Simulation summary

formula; functional; work per unit area to separate the interface into two free surfaces [J m-2]; shortest distance across the interface [Å]; interfacial dipole shift [eV]
P-3m1 HfS2(0001) on Pnma GeSe(100); r²SCAN+rVV10; 0.31; 3.29; 0.46
hexagonal WS2(0001) deposited on rhombohedral ZnTiO3(0001); r²SCAN+rVV10; 0.45; 2.74; -0.54